crystal  symmetry  system  method  remark  γ_surf [J/m²]
BiZnAlSe₄  P4/nnc, No. 126  (210) face  r2SCAN+rVV10  may be polar  0.47
KTlBaZn₂Si₂Te₈  P222, No. 16  (210) face  DFT-r2SCAN  perhaps lowered by a distortion  0.28
Sc₃Se₄  Cmmm, No. 65  (010) face  DFT-r2SCAN  -  0.53
NaZrSe₂  R-3m, No. 166  (0001) face  DFT-r2SCAN  -  0.58